Computed values

r2SCAN+rVV10 with HSE06 band edges run on In4AsP3 (space group P-43m), interstitial Ti, an ordered alloy (remark: a lower state may be missing; less sure for a partly filled d or f shell; a charge may not be stable) finished: (3+/2+) defect level above the top of the valence band = 0.47 eV, (3+/2+) defect level below the bottom of the conduction band = 0.67 eV
r2SCAN+rVV10 run on cluster of 5 Al atoms on a MoS2 monolayer, lowest form found, unreacted with the surface (remark: this method missed its lab check; a larger cell may hold a lower, longer shape) finished: cluster binding energy per atom vs. separated adatoms on the surface (positive = bound) = 0.71 eV, adatom detachment energy (one atom, final state an isolated adatom) = 0.97 eV, formation energy per atom relative to the bulk metal = 1.50 eV, binding energy per atom relative to free atoms (positive = bound) = 2.24 eV, E_3 + E_2 − E_N (adsorbed clusters, N the total number of atoms) = 1.99 eV
RPBE run on Cl adatom on clean W(110), coverage 0.88 per nm² (remark: the same calculation in r2SCAN+rVV10 missed its lab check) finished: E_ads (negative for stable adsorption) = -3.72 eV, E_ads (vs. ½ Cl2) = -2.43 eV
TASK run on V_O with added H near the a-HfO2/a-In2O3 interface, 0.6 Å into the amorphous In2O3 from interface 1 (remark: one site in one model; shallow levels aren't counted; the passivant doesn't stay bonded at the defect; includes a wider rearrangement of the stack) finished: stable charge state q at E_F = E_V (amorphous In2O3) = 3 e, equilibrium defect charge in the n-type limit, E_F = E_C of amorphous In2O3 = 1 e
one-shot HSE06 on r2SCAN+rVV10 orbitals and geometries run on nonpolar o-phase (Pbcn) HfO2 (111) film with 5 layers of metal ions and vacuum on both sides, indexed on a 4.9 × 5.7 × 5.2 Å cell, in-plane lattice relaxed, with areas as cut, bare (remark: not checked against measurements) finished: polymorph energy of the bulk from which the slab was cut, measured from the monoclinic (P21/c) bulk = 65.4 meV per cation
rev-vdW-DF2 run on loss of one H atom from adsorbed CHCHCHCCH to the Ru(10-11) surface, leaving CHCCHCHC* and H* (remark: this method missed its lab check) finished: forward barrier E_a,fwd, referenced to the adsorbed reactant = 0.37 eV
rev-vdW-DF2 run on loss of one H atom from adsorbed CH3CH2CH2CH3 to the Pt(111) surface, leaving CH3CH2CH2CH2* and H* (remark: this method missed its lab check) finished: forward barrier E_a,fwd, referenced to the adsorbed reactant = 0.66 eV, apparent activation energy relative to the gas-phase reactant = 0.10 eV
ωB97M-V//r2SCAN+rVV10 run on amorphous SiO2 surface with an OH density of 4.1 nm⁻², reaction O-H* + Ru(cymene)(chd) → O-Ru(chd)(cymene·H)* (Ru(cymene)(chd) = (1,3-cyclohexadiene)(p-cymene)ruthenium) at a full inhibitor layer of bis(dimethylamino)dimethylsilane (bound by SiMe2(NMe2)2 + H* → SiC4H12N* + C2H7N; 2.1 per nm²), 1.45 nm² cell (remark: not checked against measurements; from a constrained structure, not a true saddle; one patch of a glass that a learned potential made; the slab has a lower form) finished: transition-state energy relative to the separated reactants = 1.27 eV, E_a from the adsorbed state = 2.35 eV, transition-state energy difference between the inhibited and uninhibited surfaces (inhibited − uninhibited, each at its best site) = 0.74 eV